Computed values

Q: What does HSE06 hybrid DFT give for Cs2 Mg1 S4 Si1 [C2, No. 5]?
A: The formation energy is -1.35 eV per atom.